We ran r2SCAN+rVV10//rev-vdW-DF2 on Al/Cu-terminated η2-CuAl(001) (axes b < c < a) with adsorbed cyclo[CH2CH2CH2CHCH] (remark: the same calculation in rev-vdW-DF2 missed its lab check on binding energies) and found that its harmonic-oscillator adsorption free energy at 10 Pa, 200 °C is 0.05 eV, its harmonic-oscillator adsorption free energy at 10 Pa, 300 °C is 0.32 eV and its harmonic-oscillator adsorption free energy at 10 Pa, 400 °C is 0.59 eV.

We ran HSE06 on r2SCAN geometries on wurtzite CdS (P6₃mc) with an Al-for-Cd substitution of 6.25%, 1.2×10²¹ per cm³ (periodic array of neutral dopants, at the undoped r2SCAN+rVV10 lattice, no spin-orbit coupling) (remark: not checked against measurements; the Fermi level is uncertain) and found that its Fermi energy measured from the bottom of the conduction band is 1.389 eV.